Simulation summary

* amorphous InGaZnO4, Ga atom (bonded to 4 O; 3.35 Å from the defect) at an O vacancy (charge +2; the missing O was bonded to 1 Ga and 2 Zn; nearest metals Zn at 2.3 Å, Zn at 3.0 Å, Ga at 3.4 Å, Zn at 3.5 Å and Ga at 3.6 Å): HSE06 on r²SCAN geometries (remark: such values missed their lab check; a learned potential made the glass; includes a lasting rearrangement of the glass) ⁷¹Ga quadrupolar coupling constant C_Q 8.7 MHz
* alpha-quartz SiO2, Si_i, C1 geometry, q = +4: RPBE at r²SCAN's lattice (remark: further local modes may be missing) ⟨d(Si–O)⟩ over 2 O neighbors of the defect Si 1.592 Å
* bare Mo(110), C atom (in C2H5; bonded to 2 H and C, and to 3 Mo of the surface) of the adsorbed product of the step ZnEt2 → ZnEt* + Et*, coverage 0.89 per nm²: RPBE ΔSCF on r²SCAN+rVV10 geometries (remark: not checked against measurements; the product may have lower forms) binding-energy shift of the C 1s XPS peak, vacuum-referenced by adding the adsorbate-free surface's work function, relative to C attached to 3 H and one C in gas-phase ZnEt2 -1.27 eV
* unsupported 6-cation-layer HfO2 (101) slab cleaved from the tetragonal P42/nmc phase, indexed on a 3.6 × 3.6 × 5.2 Å cell, bare, doped with 1 N for O and 1 F for O per 45 Å² cell, dopants in the outermost cation layer: r²SCAN+rVV10 (remark: this method missed its lab check; the doped film is only metastable; the doped film is only metastable with the dopants in the middle) energy of segregation from the center of the slab (negative if exothermic) -0.931 eV per N